GGA-PBEsol run on a-SiO2 (4.1 OH/nm²), band of the O-H stretch of weakly hydrogen-bonded OH bonded to Hf and Si (one mode per cell) at the reacting site after the step (O)2HfCl2* + H2O → (O)2HfCl(OH)* + HCl (earlier: HfCl4 binds at O-H and loses Cl as HCl, then the grafted group loses Cl as HCl to another O-H), simulation cell of 1.5 nm² (remark: not checked against measurements; one small patch, and a learned potential made the glass; the product may have lower forms; rough, from few k-points) finished: per-cell infrared absorption intensity summed over x and y in the surface plane = 270 km/mol
rev-vdW-DF2 run on amorphous InGaZnO4 with 6.9 OH per nm², band of the O-H stretch of OH bonded to Ga (one mode per cell) at the reacting site before the step O-H* + Si(OEt)4 → O-Si(OEt)3* + EtOH, 1.2 nm² cell (remark: not checked against measurements; one small patch, and a learned potential made the glass) finished: IR band intensity per simulation cell (electric field along the surface normal) = 3.6 km/mol
GGA-PBEsol run on β-Si3N4(0001) with 6.0 NH2/nm² and 6.0 NH/nm², band of the antisymmetric Si-N stretch of N bonded to Hf and three Si (mixed with the Si-N stretch of NH bonded to Hf and Si; the lower in wavenumber of 2 such; one mode per cell) at the reacting site after the step N-Hf(NH2)(NMe2)2* + NH3 → N-Hf(NH2)2(NMe2)* + HNMe2 (earlier: Hf(NMe2)4 binds at N-H and loses NMe2 as HNMe2, then NH3 replaces the grafted group's NMe2 with NH2, releasing HNMe2), simulation cell of 1.5 nm² (remark: not checked against measurements; another conformer than in r2SCAN+rVV10; the product may have lower forms; rough, from few k-points) finished: per-cell infrared absorption intensity summed over x and y in the surface plane = 170 km/mol
rev-vdW-DF2 run on Si(100)-(2×1)-H phase with all dimers doubly occupied as H–Si–Si–H, band of the antisymmetric N-C stretch of CH3 bonded to N (mixed with the rock of CH3 bonded to N; one mode per cell) at the reacting site after the step Si-H* + Mo(NtBu)2(NMe2)2 → Si-Mo(NtBu)2(NMe2)* + HNMe2, simulation cell of 1.2 nm² (remark: not checked against measurements; the product may have lower forms) finished: IR band intensity per simulation cell (electric field along the surface normal) = 0.0 km/mol
rev-vdW-DF2 run on hydroxylated alpha-Al2O3 (0001) carrying 15.3 × 10¹⁴ bridging OH/cm², band of the O-H stretch of weakly hydrogen-bonded OH bonded to two Al (2 modes per cell) at the reacting site before the step O-H* + O-HfCl3* → (O)2HfCl2* + HCl (earlier: HfCl4 binds at O-H and loses Cl as HCl), simulation cell of 1.4 nm² (remark: not checked against measurements) finished: IR band intensity per simulation cell (electric field along the surface normal) = 180 km/mol
rev-vdW-DF2 run on bare Ru(0001), band of the C-C stretch of CH bonded to two C, Pt and Ru (mixed with the bend of CH bonded to two C, Pt and Ru; C-C stretch of C bonded to three C and Pt; the higher in wavenumber of 2 such; one mode per cell) at the reacting site after the step Pt(MeCp)Me3 → C9H15Pt* + H* (Pt(MeCp)Me3 dissociates at a C-H bond of the ring's methyl), 1.0 nm² cell (remark: not checked against measurements; the product may have lower forms) finished: IR band intensity per simulation cell (electric field along the surface normal) = 2.3 km/mol
r2SCAN+rVV10 run on bare (100) facet of MgO, band of the antisymmetric deformation of CH3 bonded to Mg and Si (mixed with the antisymmetric deformation of CH3 bonded to N; antisymmetric deformation of CH3 bonded to Si; 3 modes per cell) at the reacting site after the step SiMe3(NMe2) → SiMe3* + NMe2*, simulation cell of 1.4 nm² (remark: not checked against measurements; the product may have lower forms) finished: IR band intensity per simulation cell (electric field along the surface normal) = 3.0 km/mol
GGA-PBEsol run on Ir(111) with a (2×2) O adlayer at quarter-monolayer coverage in fcc hollows, band of the C-H stretch of CH bonded to two C and Ru (the higher in wavenumber of 2 such; 7 modes per cell) at the reacting site after the step Ru(EtCp)2 → C14H17Ru* + H* (Ru(EtCp)2 dissociates at a C-H bond of an ethyl's CH3), simulation cell of 1.0 nm² (remark: not checked against measurements; the product may have lower forms) finished: IR band intensity per simulation cell (electric field along the surface normal) = 7.5 km/mol
GGA-PBEsol run on zinc-blende ZnS(110) slab bearing two intact H2S, one SH and one H for every three surface Zn atoms, band of the bend of SH bonded to three Zn (the lower in wavenumber of 2 such; one mode per cell) at the reacting site after the step S-H* + HfCl4 → S-HfCl3* + HCl, simulation cell of 1.2 nm² (remark: not checked against measurements; the product may have lower forms; less sure, as it couples to atoms that were held; rough, from few k-points) finished: per-cell infrared absorption intensity summed over x and y in the surface plane = 130 km/mol
r2SCAN+rVV10 run on OH-terminated 4H-SiC(0001) (one OH per surface Si atom), band of the Si-O stretch of OH bonded to Si (the lower in wavenumber of 2 such; 6 modes per cell) at the reacting site before the step O-H* + Hf(NMe2)4 → O-Hf(NMe2)3* + HNMe2, simulation cell of 1.0 nm² (remark: not checked against measurements; an idealized termination) finished: IR band intensity per simulation cell (electric field along the surface normal) = 2.9 km/mol
GGA-PBEsol run on aminated monoclinic HfO2(001), with 3.8 bridging NH2 and 3.8 bridging OH per nm², band of the antisymmetric N-H stretch of weakly hydrogen-bonded NH2 bonded to two Hf (one mode per cell) at the reacting site after the step N-H* + MoO2Cl2 → N-MoO2Cl* + HCl, 1.1 nm² cell (remark: not checked against measurements; the product may have lower forms) finished: IR band intensity per simulation cell (electric field along the surface normal) = 1.3 km/mol
GGA-PBEsol run on bare (10-10) facet of GaN, band of the antisymmetric Ga-N stretch of N bonded to three Ga and Mo (the highest in wavenumber of 3 such; one mode per cell) at the reacting site after the step MoO2Cl2 → MoO2Cl* + Cl*, simulation cell of 1.0 nm² (remark: not checked against measurements; the product may have lower forms) finished: IR band intensity per simulation cell (electric field along the surface normal) = 0.2 km/mol
GGA-PBEsol run on Si0.5Ge0.5(100)-(2×1) at 1 ML H coverage (one H on each dimer atom), band of the antisymmetric C-H stretch of CH3 bonded to N (the lower in wavenumber of 2 such; 5 modes per cell) at the reacting site after the step Si-H* + Hf(NEtMe)4 → Si-Hf(NEtMe)3* + HNEtMe, simulation cell of 1.2 nm² (remark: not checked against measurements; one random arrangement of the alloy; the product may have lower forms) finished: IR band intensity per simulation cell (electric field along the surface normal) = 25 km/mol